PBE0-D3(BJ)//ωB97X-D3(BJ) predicts that the gas-phase dissociative electron attachment e⁻ + SnMe3(NMe2) → SnMe3⁻ + NMe2 (remark: not checked against measurements) has a reaction threshold energy from thermochemistry at 0 K of 1.09 eV.
transition-state theory on r2SCAN+rVV10 predicts that benzotriazole adsorbed on a-HfO2 slab with 6.7 surface OH per nm² (supercell area of 1.19 nm²) (remark: not checked against measurements; one patch of a glass that a learned potential made) has a kB T² d ln k_des/dT for molecular desorption at 250 °C of 1.49 eV, a log₁₀ of the Arrhenius prefactor for desorption of the intact molecule, in s⁻¹, at 250 °C of 18.5, a log10 of the rate constant for non-dissociative desorption in s⁻¹ at 150 °C of 0.7, a log10 of the rate constant for non-dissociative desorption in s⁻¹ at 250 °C of 4.1, a log10 of the rate constant for non-dissociative desorption in s⁻¹ at 350 °C of 6.4 and a log10 of the rate constant for non-dissociative desorption in s⁻¹ at 450 °C of 8.1.
r2SCAN+rVV10 gives a surface F atom (bonded to 2 Ga; 0.2 Å below the surface's top heavy atom; one of 4 alike) of fluorinated β-Ga2O3(010), with 2.9 terminal F and 8.7 bridging F per nm² (remark: the surface is metastable, as it has a lower form) a F–Ga bond length of 1.94 Å.
r2SCAN+rVV10 predicts that AlMe2(OiPr) adsorbed on bare W(110) (adsorbed as the whole molecule, 0.88 per square nanometre) (remark: this method missed its lab check; counts from the monomer, though the vapour can be largely dimers; at best metastable, as a reacted form is lower in r2SCAN+rVV10) has an adsorbate binding energy Eb (more negative = stronger binding) of -2.99 eV.
harmonic transition-state theory on r2SCAN+rVV10//rev-vdW-DF2 predicts that Ta((CH3)3CN)(NH3)* dissociation to Ta(NH3)* + (CH3)3CN* on ε-TaN(10-11) (N-terminated) (remark: the same calculation in rev-vdW-DF2 missed its lab check on barriers; the saddle has no imaginary mode on a rigid slab) has a log10 of the rate constant of the forward reaction in s⁻¹ at 200 °C of 2.6, a log10 of the rate constant of the forward reaction in s⁻¹ at 300 °C of 4.3, a log10 of the rate constant of the forward reaction in s⁻¹ at 400 °C of 5.6 and a log10 of the reverse rate coefficient in s⁻¹ per surface site at 300 °C, for unit coverages of the reacting species of 4.3.
HSE06 predicts that a tin-vacancy complex (SnSi–VSi) in Si-I (charge -1, spin 1/2, about C2h symmetry, nucleus: Si with 4 Si at 2.36 to 2.38 Å, 6.69 Å from the atom with the most spin, mean of 2 alike) (remark: sensitive to the k-mesh; the isotropic part lacks core polarization) has a ²⁹Si HFC Axx (principal value of smallest magnitude) of 4.10 MHz, a ²⁹Si principal hyperfine coupling constant (intermediate in magnitude) of 4.26 MHz and a ²⁹Si HF tensor principal value Aii (largest in magnitude) of 5.91 MHz.
LDA on rescaled PBEsol geometries predicts that the (401) face of RuAl [Pm-3m] (unreconstructed, vicinal to Al-ended (100), second lowest-energy edge termination in PBEsol at midway chemical potentials, whose least coordinated atom is Al with 8 neighbours, with 0.5 fewer Al atoms per period than the crystal and its terraces would have) (remark: not checked against measurements) has a work function of 4.01 eV.
r²SCAN predicts that interstitial lithium (Li_{i}) diffusion in TiAlN2 [I41/amd] (alloy with an ordered atomic arrangement) has a Bader charge on Li at the saddle point of 0.79 e, a μ(Li) at the transition state of 0.0 Bohr magnetons, a relaxation volume ΔV_rel at the transition state of 11.0 Å³, a minimum Li-N distance at the transition state of 1.72 Å, a minimum Li-Al distance at the transition state of 1.86 Å and a minimum Li-Ti distance at the transition state of 2.05 Å.